Computed values

## surface reaction Co(CO)(NO)_ads → Co(CO)_ads + NO_ads at the Co/Si-terminated (100) surface of CoSi
r2SCAN+rVV10//rev-vdW-DF2 results
remark: this method puts whole depositions too far uphill; the energy of spin polarization is rev-vdW-DF2's; the slab's lower magnetic state isn't used
reaction energy for separately adsorbed reactants and products: 0.64 eV

## chlorinated monoclinic HfO2(-111) surface at a Cl coverage of 9.2 nm⁻², reaction HfH4* → Hf vacancy + HfH4(g) at a top Hf atom (originally bonded to 4 O and 3 Cl), 1.31 nm² cell
rev-vdW-DF2//r2SCAN+rVV10 results
remark: not checked against measurements; includes the strain of a crowded layer; may include a rearrangement of the surface
ΔE_des of the etch product: 5.66 eV